Calculated properties

DFT-PBE run on Ta2SiGe [Imm2], neutral Ta vacancy, 32-atom cell finished: mean outward shift of the defect site's first shell of neighbours = -0.077 Å, largest shift of a host atom = 0.249 Å
DFT-PBE run on Ti3TaSi8 [Cm], substitutional hafnium on the titanium site (site 1 of 2), 1 in every 6 substituted (remark: doubtful: it includes the strain energy of another functional's geometry) finished: substitution energy = 0.12 eV
PBE+D3 run on In3GaSeS3 [Pm] finished: electron effective mass = 0.14 electron masses
DFT-r2SCAN run on Sr2TiTaO6 [P4/mmm], substitutional hafnium on the titanium site, 1 in every 4 substituted finished: density of states within about 0.4 eV of the Fermi level = 0.204 states/eV per atom
DFT-PBE run on ordered HgSe0.5Te0.5 (11-20) surface [P3m1], 4.6 Å thick finished: mean distance to the nearest neighbour = 2.653 Å, distance between the film's outermost nuclei = 2.984 Å, shortest distance between two atoms = 2.602 Å
DFT-PBE run on A-type yttria (11-20) surface, 5.5 Å thick finished: computed band gap = 2.13 eV; vs measured: bulk Y2O3 (cubic, Ia-3): band gap 5.6 eV
DFT-PBE run on Cd3In2SnO8 [Cm] (remark: doubtful: it includes the strain energy of another functional's geometry) finished: formation energy = -1.28 eV per atom
DFT-PBEsol run on ferroelectric orthorhombic zirconium dioxide (100) surface, 10.5 Å thick finished: ionization energy = 7.34 eV
DFT-r2SCAN run on Ba2Sr2HfZr3O12 [P-1] finished: electron effective mass = 0.59 electron masses
DFT-PBEsol run on CaGe2O5 [P-1] finished: computed band gap = 2.68 eV
PBE0@PBE run on Li3GaAl2O6 (100) surface [C2/m], 13.0 Å thick finished: electron affinity = 1.82 eV
DFT-r2SCAN run on WN [P63mc], (10-10) surface, 5.1 Å film (remark: doubtful: it includes the strain energy of another functional's geometry) finished: surface energy = 1.15 J/m²
DFT-PBE run on rocksalt zirconium nitride (001) surface, 20.5 Å thick finished: density of states within about 0.2 eV of the Fermi level = 0.348 states/eV per atom
PW91 run on GaScAl2O6 [R3] finished: computed band gap = 4.72 eV
DFT-HSE06 run on ordered HgSe0.5S0.5 [P-4m2] (remark: doubtful: it includes the strain energy of another functional's geometry) finished: energy of mixing from HgS and HgSe in the F-43m structure = 9.254 meV/atom
AM05 run on In2GaAs3 [I-4m2], Sn substituting for In, 25% Sn finished: computed gap between filled and empty levels = 0.000 eV